First-principles data

bare Co(0001) versus amorphous SiO2 with 4.1 OH per nm², initial uptake of pentakis(dimethylamido)tantalum with no inhibitor, precursor at 10 Pa by transition-state theory on r2SCAN+rVV10 (no better than guessing on published processes) (remark: this method missed its lab check on sticking probabilities; first steps on ideal surfaces, not a film's selectivity; one patch of a glass that a learned potential made; the slab has a lower form; this approach missed its lab check on selectivity; uptake on Co(0001) may be too high) => log10 of the uptake selectivity for Co(0001) over SiO₂ (ratio of rates) at 150 °C 0.0, log10 of the uptake selectivity for Co(0001) over SiO₂ (ratio of rates) at 250 °C 0.0, log10 of the uptake selectivity for Co(0001) over SiO₂ (ratio of rates) at 350 °C 0.0